| compound | symmetry | system | theory | remark | result |
|---|---|---|---|---|---|
| MnZrO3 | R3c | - | GGA-PBEsol | - | maximum spin magnetic moment on a single atom 4.281 μ_B |
| Y5La3O12 | Pm | - | r²SCAN | - | ΔEf -3.8 eV atom⁻¹ |
| Zn6S5Se | P31m | neutral Se antisite on the S site (site 1 of 2), 36 atoms per supercell | r²SCAN+D4 | - | calculated width of the largest electronic gap close to EF 2.592 eV; calculated energy gap between occupied and unoccupied states 2.592 eV |
| ReMoTaS6 | - | neutral Mo antisite on the S site (next to 1 Re and 2 Ta) in a sheet, 27 atoms per supercell | HSEsol | doubtful | E_vac − E_CBM 4.6 eV |
| EuBi2O4Cl | P4/mmm | Se substituting for Cl, 1 in 4 | GGA-PBEsol | - | energy of substitution 2.3 eV |
| zinc-blende BP | - | (110) facet, film 9.6 angstroms in thickness | r²SCAN | - | surface energy σ 2.1 J/m² |
| SnIn2O5 | Cmcm | Pb on the In site, 1-in-8 replacement | SOGGA11 | doubtful: it includes the strain energy of another functional's geometry | energy of substitution 2.1 eV |
| Na2K3RbAs2 | P3m1 | (11-20) facet, film 10.6 angstroms in thickness | HISS | - | VBM depth below vacuum 3.0 eV |